First-principles data

| crystal | symmetry | functional | result |
|---|---|---|---|
| SrNi2Si2 | Fddd | r2SCAN | Ni NQCC (absolute value) 3.02 MHz; highest-frequency Ni NQR line 1.52 MHz; zz component of the Si electric-field-gradient tensor in its principal axis system 5.31 ×10²¹ V/m²; Si quadrupolar asymmetry parameter ηQ 0.38 |
| Ti2PtGa | P4/mmm | r2SCAN | Ga NQCC (absolute value) 1.43 MHz; highest-frequency Ga NQR line 0.714 MHz |
| Ba2SrWO6 | I4/m | r2SCAN | Sr NQCC (absolute value) 3.01 MHz; highest-frequency Sr NQR line 0.502 MHz; zz component of the W electric-field-gradient tensor in its principal axis system 1.70 ×10²¹ V/m²; W quadrupolar asymmetry parameter ηQ 0.00 |
| C12H16N6NiO2S2 | P-1 | r2SCAN+rVV10 | O NQCC (absolute value) 8.69 MHz; highest-frequency O NQR line 2.44 MHz; zz component of the S electric-field-gradient tensor in its principal axis system 21.6 ×10²¹ V/m²; S quadrupolar asymmetry parameter ηQ 0.07; S NQCC (absolute value) 36.2 MHz; highest-frequency S NQR line 18.1 MHz |
| Sr2Pt4Zn3In | P-4m2 | r2SCAN | In NQCC (absolute value) 16.9 MHz; highest-frequency In NQR line 2.81 MHz |
| SrNiF5 | C2/c | r2SCAN+U | Ni NQCC (absolute value) 36.6 MHz; highest-frequency Ni NQR line 19.1 MHz |
| LaNiSb | P63/mmc | r2SCAN | Ni NQCC (absolute value) 20.1 MHz; highest-frequency Ni NQR line 10.1 MHz; zz component of the Sb electric-field-gradient tensor in its principal axis system -4.48 ×10²¹ V/m²; Sb quadrupolar asymmetry parameter ηQ 0.00; Sb NQCC (absolute value) 58.8 MHz; highest-frequency Sb NQR line 17.7 MHz |
| Mn2InCr3Se8 | R-3m | r2SCAN | In NQCC (absolute value) 41.7 MHz; highest-frequency In NQR line 6.95 MHz; zz component of the Cr electric-field-gradient tensor in its principal axis system 1.16 ×10²¹ V/m²; Cr quadrupolar asymmetry parameter ηQ 0.34; Cr NQCC (absolute value) 4.19 MHz; highest-frequency Cr NQR line 2.14 MHz |
| CaLa2FeO6 | C2/m | r2SCAN+U | La NQCC (absolute value) 74.6 MHz; highest-frequency La NQR line 14.6 MHz; zz component of the Fe electric-field-gradient tensor in its principal axis system 1.79 ×10²¹ V/m²; Fe quadrupolar asymmetry parameter ηQ 0.68 |
| SrRhRuO6 | P312 | r2SCAN | O NQCC (absolute value) 3.33 MHz; highest-frequency O NQR line 0.926 MHz |
| Tl2SrInCl5 | Cmc21 | r2SCAN+rVV10 | In NQCC (absolute value) 91.7 MHz; highest-frequency In NQR line 14.5 MHz |
| CrRu4Al3 | I4/mmm | r2SCAN | Ru NQCC (absolute value) 34.1 MHz; highest-frequency Ru NQR line 9.91 MHz |